DFT results

At the r2SCAN ΔSCF level, vanadium replacing Ti in anatase (TiO2) (charge +1, atom: O with 1 V at 1.79 Å and 2 Ti at 2.04 to 2.09 Å, 1.8 Å from the defect) (remark: such values missed their lab check) shows an O 1s BE shift vs. pristine crystal of 0.24 eV, an initial-state term of ΔEB(O 1s) (defective minus perfect crystal) of 0.53 eV and a screening contribution to the O 1s binding-energy shift with respect to the pristine crystal of -0.29 eV.
According to HSE06 ΔSCF on r2SCAN geometries, an O atom (neighbours Ga at 1.81 Å (which has 4 O), Ga at 1.86 Å (3 O), In at 2.39 Å (4 O); 3.21 Å from the defect) at an O vacancy holding one H (charge -1; as H on metal; the missing O was bonded to 2 Ga and 1 Zn; nearest metals Ga at 2.0 Å, Ga at 2.2 Å, In at 2.6 Å, Zn at 2.6 Å and Ga at 3.3 Å) in amorphous InGaZnO4 of low density (5.24 g/cm³) (remark: not checked against measurements; a learned potential made the glass; it may ionize in a larger cell; metals trap two of the electrons, and in HSE06 such forms are almost never as stable as charge +1; without the cell's charged background, about 0.2 eV higher per unit of positive charge) has an oxygen 1s core-level binding energy minus its mean value in the film without defects of -0.83 eV.
According to r2SCAN ΔSCF, an O atom (neighbours Ga at 1.84 Å (which has 4 O), In at 2.04 Å (6 O), In at 2.13 Å (6 O); 2.95 Å from the defect) at an O vacancy holding one H (charge +1; as H on metal; the missing O was bonded to 1 In and 2 Ga; nearest metals Ga at 1.8 Å, In at 2.2 Å, Ga at 2.9 Å, Ga at 3.4 Å and Ga at 3.6 Å) in non-crystalline In–Ga–Zn oxide with [In]:[Ga]:[Zn] = 2:3:1 (remark: not checked against measurements; a learned potential made the glass; includes a lasting rearrangement of the glass; without the cell's charged background, about 0.2 eV higher per unit of positive charge) has an oxygen 1s core-level binding energy minus its mean value in the film without defects of -0.30 eV.
According to LAK ΔSCF on r2SCAN geometries, an O atom (bonded to 4 Hf at 2.13 to 2.46 Å and 1 Ti at 2.30 Å; 2.2 Å into the monoclinic HfO2(010) from the electrode's outer plane) in a stack of TiN(001)/m-HfO2(010)/TiN(001) stack (remark: atoms' shifts narrowly missed their lab check; one small model of the interface; the stack has a lower, rebuilt form; the shift's zero is unsure by a few tenths of an eV) has an oxygen 1s binding energy minus its average over the monoclinic HfO2(010) region 3 to 5.5 Å away from the metal of 0.59 eV.
According to r2SCAN ΔSCF, an O atom (neighbours Ga at 1.80 Å (which has 4 O), Ga at 1.81 Å (4 O); 1.99 Å from the defect) at an O vacancy (charge 0; the missing O was bonded to 2 In and 1 Ga; nearest metals In at 1.7 Å, In at 1.7 Å, Ga at 2.6 Å, Ga at 3.1 Å and Ga at 3.3 Å) in a-In-Ga-O (cation ratio In:Ga = 2:1) (remark: not checked against measurements; a learned potential made the glass; it may ionize in a larger cell) has an oxygen 1s core-level binding energy minus its mean value in the film without defects of -0.62 eV.
At the r2SCAN ΔSCF on r2SCAN+rVV10 geometries level, an O atom (in CHO2, which has no bond to the surface; bonded to C; accepting 2 H bonds from N; one of 2 alike) of reacted HCOOH (split into CHO2 (with no bond to the surface) and H (on N)) on AlN(0001), with NH2 on three in four of the top Al atoms and NH3 on the rest (coverage 1.00 per nm²) (remark: not checked against measurements; the slab has an unscreened polarization field; other products may be lower) shows an O 1s binding energy shift relative to O bonded to C in gas-phase HCOOH of -4.11 eV, an initial-state component of the O 1s binding energy shift with respect to O bound to C in gaseous HCOOH of -2.37 eV and a core-hole screening part of the O 1s CLS relative to O bonded to C in an isolated HCOOH molecule of -1.74 eV.
At the HSE06 ΔSCF level, an O atom (bonded to 1 Si at 1.71 Å and 2 Hf at 2.07 to 2.16 Å; 3.0 Å from the defect's centre; 0.2 Å into the monoclinic HfO2 from the interface) at interstitial H (charge +1; 2.2 Å into the amorphous SiO2 from the interface) in a stack of monoclinic HfO2(001)/amorphous SiO2 stack (remark: atoms' shifts narrowly missed their lab check; one small model of the interface; includes a wider rearrangement of the stack) shows an O 1s BE shift vs. the same atom without the defect of 2.13 eV.
According to PBEsol ΔSCF on HSE06 geometries, an O atom (bonded to 3 Al at 1.83 to 1.90 Å; 2.6 Å from the defect's centre; 4.1 Å into the amorphous Al2O3 from the interface) at an O vacancy (charge 0; 5.8 Å into the amorphous Al2O3 from the interface) in a stack of Al2O3 on the cation-terminated (001) face of In0.5Ga0.5As (remark: atoms' shifts narrowly missed their lab check; one small model of the interface; the alloy is an ordered stand-in) has an O 1s chemical shift from the average binding energy in the bulk-like region of the amorphous Al2O3 in the absence of the defect of -0.27 eV, an initial-state term of the O 1s XPS chemical shift, measured from the mean peak position within the amorphous Al2O3 layer of the model without the defect of 0.19 eV and an O 1s final-state shift, referenced to the mean peak position in the interior of the pristine amorphous Al2O3 of -0.46 eV.